Simulation summary

Compound & System & Theory & Result \\
\hline
transition state of the gas-phase protolysis MoH2Cp2 + HI → MoHCp2I + H2 & singlet reaction channel & ωB97X-D3(BJ) & d(H–H) of the forming bond 0.78 angstrom; MBO of the forming H–H bond 0.79 \\
transition state for conversion of SiHCl3 and CH3OH into SiCl3OCH3 and H2 by homogeneous vapor-phase protonolysis & singlet reaction channel & ωB97X-D3(BJ) & d(H–H) of the forming bond 1.11 angstrom; MBO of the forming H–H bond 0.37 \\
the gas-phase addition MoOCl3 + H2 → MoH(OH)Cl3 & - & ωB97X-D3(BJ) & product-state d_H–H of the scissile bond after cleavage 3.84 angstrom; Mayer bond order of the broken H–H bond in the product 0.00; Mo-H distance in the product (new bond) 1.64 angstrom; Mayer bond order between the newly bonded Mo and H atoms in the product 0.94; H-O distance in the product (new bond) 0.97 angstrom; Mayer bond order between the newly bonded H and O atoms in the product 0.93 \\
gas-phase abstraction reaction of H atoms with SiH4 to give SiH3 and H2 & - & ωB97X-D3(BJ) & d(H–H) of the new bond in the second product 0.76 angstrom; MBO of the newly formed H–H bond in the second product 1.00 \\